First-principles data

With transition-state theory on optB88-vdW//r²SCAN+rVV10, we obtain for the reaction Ru(tmm)(CO)3 → Ru(tmm)(CO)2* + CO (Ru(tmm)(CO)3 = tricarbonyl(trimethylenemethane)ruthenium) at a full inhibitor layer of butanoic acid (bound by nPrCOOH + NH2* → C4H7O2* + NH3; 4.3 per nm²), less one molecule per cell, on amorphous Si3N4 with 4.3 NH2 and 4.3 NH per nm² (1.16 nm² cell, gas at 10 Pa) (remark: not checked against measurements; its edge-sharing tetrahedra may be unusually reactive; one patch of a glass that a learned potential made; the slab has a lower form; with estimated vibrations) a log10 of the net rate per site in s⁻¹, ignoring competing reactions (150 °C) of -16.9, a log10 of the net rate per site in s⁻¹, ignoring competing reactions (250 °C) of -13.7 and a log10 of the net rate per site in s⁻¹, ignoring competing reactions (350 °C) of -11.5.

With transition-state theory on optB88-vdW//r²SCAN+rVV10, we obtain for the reaction O-[C5H15N2Si]* + Ru(EtCp)2 → O-Ru(EtCp)* + [C5H15N2Si]EtCp (Ru(EtCp)2 = bis(ethylcyclopentadienyl)ruthenium) at a full inhibitor layer of tris(dimethylamino)(methyl)silane (bound by SiMe(NMe2)3 + H* → SiC5H15N2* + C2H7N; 1.4 per nm²), less one molecule per cell, on amorphous SiO2 with 4.1 OH per nm² (1.45 nm² cell, gas at 10 Pa) (remark: not checked against measurements; from a constrained structure, not a true saddle; one patch of a glass that a learned potential made; the final products' energy is unknown; the slab has a lower form; with estimated vibrations) a log10 of the net rate per site in s⁻¹, ignoring competing reactions (150 °C) of -48.0, a log10 of the net rate per site in s⁻¹, ignoring competing reactions (250 °C) of -37.6 and a log10 of the net rate per site in s⁻¹, ignoring competing reactions (350 °C) of -31.8.

Calculations on the reaction SnCl4 → SnCl3* + Cl* on a-HfO2 with an OH site density of 6.7 sites/nm² (1.19 nm² cell, gas at 10 Pa) with transition-state theory on ωB97M-V//r²SCAN+rVV10 (remark: r2SCAN+rVV10 missed its lab check on sticking probabilities; one patch of a glass that a learned potential made; the product can fall back, so it assumes a further step that takes 1 s) yield a log10 of the net rate per site in s⁻¹, ignoring competing reactions (150 °C) of -4.9, a log10 of the net rate per site in s⁻¹, ignoring competing reactions (250 °C) of -4.0, a log10 of the net rate per site in s⁻¹, ignoring competing reactions (350 °C) of -3.4 and a log10 of the net rate per site in s⁻¹, ignoring competing reactions (450 °C) of -3.0.

With transition-state theory on rev-vdW-DF2//r²SCAN+rVV10, we obtain for the reaction [C4H7O2]* + MoO2Cl2 → Cl* + [C4H7O2]MoO2Cl* at a full inhibitor layer of butanoic acid (bound by nPrCOOH + OH* → C4H7O2* + H2O; 4.5 per nm²) on a-Al2O3 with an OH site density of 7.2 sites/nm² (1.11 nm² cell, gas at 10 Pa) (remark: not checked against measurements; an unconfirmed saddle; in the adsorbed product the ligand only bridges to the surface; one patch of a glass that a learned potential made; the product can fall back, so it assumes a further step that takes 1 s; the slab has a lower form; with estimated vibrations) a log10 of the net rate per site in s⁻¹, ignoring competing reactions (250 °C) of -20.6, a log10 of the net rate per site in s⁻¹, ignoring competing reactions (400 °C) of -19.0 and a log10 of the net rate per site in s⁻¹, ignoring competing reactions (550 °C) of -18.0.

Calculations on the reaction [C2H6N]* + HfCl4 → Cl* + [C2H6N]HfCl3 at a full inhibitor layer of bis(dimethylamino)dimethylsilane (bound by SiMe2(NMe2)2 → SiC4H12N* + C2H6N*; 1.3 per nm²) on pristine W(110) (1.48 nm² cell, gas at 10 Pa) with transition-state theory on r²SCAN+rVV10 (remark: not checked against measurements; with estimated vibrations) yield a log10 of the net rate per site in s⁻¹, ignoring competing reactions (150 °C) of -3.4, a log10 of the net rate per site in s⁻¹, ignoring competing reactions (250 °C) of -3.0 and a log10 of the net rate per site in s⁻¹, ignoring competing reactions (350 °C) of -2.6.

With transition-state theory on rev-vdW-DF2//r²SCAN+rVV10, we obtain for the reaction [C4H7O2]* + HfCp(NMe2)3 → NMe2* + [C4H7O2]Hf(C5H5)(NMe2)2* (HfCp(NMe2)3 = (cyclopentadienyl)tris(dimethylamido)hafnium) at a full inhibitor layer of butanoic acid (bound by nPrCOOH → C4H7O2* + ½ H2; 6.3 per nm²) on bare Ru(0001) (1.57 nm² cell, gas at 10 Pa) (remark: not checked against measurements; a surface atom is drawn up, over an unknown barrier; from a constrained structure, not a true saddle; its electronic state is in doubt; the final products' energy is unknown; with estimated vibrations) a log10 of the net rate per site in s⁻¹, ignoring competing reactions (150 °C) of -147.6, a log10 of the net rate per site in s⁻¹, ignoring competing reactions (250 °C) of -120.7 and a log10 of the net rate per site in s⁻¹, ignoring competing reactions (350 °C) of -102.5.

With transition-state theory on optB88-vdW//r²SCAN+rVV10, we obtain for the reaction HexSH → C6H13S* + H* (by S-H scission; HexSH = hexanethiol) on pristine Cu(111) (0.88 nm² cell, gas at 10 Pa) (remark: r2SCAN+rVV10 missed its lab check on sticking probabilities; assumes that the H is carried off; crowded by its periodic images) a log10 of the net rate per site in s⁻¹, ignoring competing reactions (150 °C) of 4.4, a log10 of the net rate per site in s⁻¹, ignoring competing reactions (250 °C) of 4.3, a log10 of the net rate per site in s⁻¹, ignoring competing reactions (350 °C) of 4.3 and a log10 of the net rate per site in s⁻¹, ignoring competing reactions (450 °C) of 4.1.

Calculations on the reaction [C2H6N]* + RuCp2 → C5H5* + [C2H6N]Ru(C5H5) (RuCp2 = bis(cyclopentadienyl)ruthenium) at a full inhibitor layer of bis(dimethylamino)dimethylsilane (bound by SiMe2(NMe2)2 → SiC4H12N* + C2H6N*; 1.1 per nm²), less one molecule per cell, on clean (100) surface of TiN (1.78 nm² cell, gas at 10 Pa) with transition-state theory on optB88-vdW//r²SCAN+rVV10 (remark: not checked against measurements; from a constrained structure, not a true saddle; the final products' energy is unknown; with estimated vibrations) yield a log10 of the net rate per site in s⁻¹, ignoring competing reactions (150 °C) of -39.1, a log10 of the net rate per site in s⁻¹, ignoring competing reactions (250 °C) of -31.6 and a log10 of the net rate per site in s⁻¹, ignoring competing reactions (350 °C) of -26.4.